r²SCAN run on polar orthorhombic (Pca21) HfO2, stress-free finished: computed band gap = 4.98 eV
r²SCAN run on Al0.75Sc0.25N with 8.33% cation-site La doping in the layered-hexagonal (h-BN-type) phase, layers held planar, clamped to the wurtzite phase's (0001) plane at +3% biaxial strain, one quasi-random Al32Sc12La4N48 cell (remark: the same calculation in HSE06 missed its lab check) finished: computed band gap (counting any defect levels) = 1.85 eV